| Crystal | Symmetry | Case | Method | Result |
|---|---|---|---|---|
| TbZrPt6 | P4/mmm | - | r2SCAN | plasma energy in r2SCAN 4.06 eV; resistivity at 300 K of a square wire 8 nm wide in r2SCAN 24.4 μΩ cm; phonon-limited resistivity at 77 K by Ziman's formula in r2SCAN 2.14 μΩ cm; Drude lifetime of the electrons at 300 K 26.5 fs; rise of the phonon-limited resistivity with temperature at 300 K in r2SCAN 0.349 % per K; ratio of the highest to the lowest resistivity by direction in r2SCAN 1.01 |
| Na2CdPb | F-43m | - | r2SCAN | plasma energy in r2SCAN 2.49 eV; resistivity at 300 K of a square wire 8 nm wide in r2SCAN 128.8 μΩ cm; phonon-limited resistivity at 77 K by Ziman's formula in r2SCAN 4.88 μΩ cm; Drude lifetime of the electrons at 300 K in r2SCAN 35.1 fs; rise of the phonon-limited resistivity with temperature at 300 K in r2SCAN 0.342 % per K; ratio of the highest to the lowest resistivity by direction in r2SCAN 1.00 |
| SrAg2Si2 | I4/mmm | - | r2SCAN | plasma energy in r2SCAN 5.36 eV; resistivity at 300 K of a square wire 8 nm wide in r2SCAN 21.8 μΩ cm; phonon-limited resistivity at 77 K by Ziman's formula in r2SCAN 1.43 μΩ cm; Drude lifetime of the electrons at 300 K 16.8 fs; rise of the phonon-limited resistivity with temperature at 300 K in r2SCAN 0.377 % per K; ratio of the highest to the lowest resistivity by direction in r2SCAN 1.58 |
| ScCuGa5 | P4/mmm | - | r2SCAN | plasma energy in r2SCAN 6.36 eV; resistivity at 300 K of a square wire 8 nm wide in r2SCAN 29.1 μΩ cm; phonon-limited resistivity at 77 K by Ziman's formula 3.25 μΩ cm; Drude lifetime of the electrons at 300 K in r2SCAN 6.8 fs; rise of the phonon-limited resistivity with temperature at 300 K in r2SCAN 0.353 % per K; ratio of the highest to the lowest resistivity by direction in r2SCAN 1.55 |
| Sc3MgAu4 | Im-3m | spin-orbit: if heavy | the bands' velocities (r2SCAN, with PBEsol's spin-orbit correction) | plasma energy in r2SCAN 5.61 eV |
| ThAgSn2 | I4/mmm | - | the bands' velocities (r2SCAN, with PBEsol's spin-orbit correction) | plasma energy in r2SCAN 3.61 eV |
| SrNiPdBi2 | P2_1/m | - | r2SCAN | plasma energy in r2SCAN 3.85 eV; resistivity at 300 K of a square wire 8 nm wide in r2SCAN 45.8 μΩ cm; phonon-limited resistivity at 77 K by Ziman's formula in r2SCAN 7.39 μΩ cm; Drude lifetime of the electrons at 300 K 9.62 fs; rise of the phonon-limited resistivity with temperature at 300 K in r2SCAN 0.343 % per K; ratio of the highest to the lowest resistivity by direction in r2SCAN 2.20 |
| MgZnGa2 | Pnma | - | r2SCAN | plasma energy in r2SCAN 5.67 eV; resistivity at 300 K of a square wire 8 nm wide in r2SCAN 24.6 μΩ cm; phonon-limited resistivity at 77 K by Ziman's formula in r2SCAN 3.27 μΩ cm; Drude lifetime of the electrons at 300 K in r2SCAN 8.7 fs; rise of the phonon-limited resistivity with temperature at 300 K 0.352 % per K; ratio of the highest to the lowest resistivity by direction in r2SCAN 2.64 |
| Ho3S4 | Cmmm | - | r2SCAN | plasma energy in r2SCAN 3.83 eV; resistivity at 300 K of a square wire 8 nm wide in r2SCAN 48.7 μΩ cm; phonon-limited resistivity at 77 K by Ziman's formula in r2SCAN 3.87 μΩ cm; Drude lifetime of the electrons at 300 K in r2SCAN 13.4 fs; rise of the phonon-limited resistivity with temperature at 300 K in r2SCAN 0.368 % per K; ratio of the highest to the lowest resistivity by direction in r2SCAN 1.19 |
| Tb3CuGa3 | C2/m | - | r2SCAN | plasma energy in r2SCAN 2.28 eV; resistivity at 300 K of a square wire 8 nm wide in r2SCAN 72.8 μΩ cm; phonon-limited resistivity at 77 K by Ziman's formula 17.07 μΩ cm; Drude lifetime of the electrons at 300 K in r2SCAN 10.8 fs; rise of the phonon-limited resistivity with temperature at 300 K in r2SCAN 0.348 % per K; ratio of the highest to the lowest resistivity by direction in r2SCAN 2.76 |
| ThMgCd4 | P6/mmm | - | r2SCAN | plasma energy in r2SCAN 4.82 eV; resistivity at 300 K of a square wire 8 nm wide in r2SCAN 28.9 μΩ cm; phonon-limited resistivity at 77 K by Ziman's formula in r2SCAN 5.10 μΩ cm; Drude lifetime of the electrons at 300 K 9.06 fs; rise of the phonon-limited resistivity with temperature at 300 K in r2SCAN 0.342 % per K; ratio of the highest to the lowest resistivity by direction in r2SCAN 1.56 |
| TlCu4S3 | P4/mmm | - | the bands' velocities (r2SCAN, with PBEsol's spin-orbit correction) | plasma energy in r2SCAN 2.20 eV |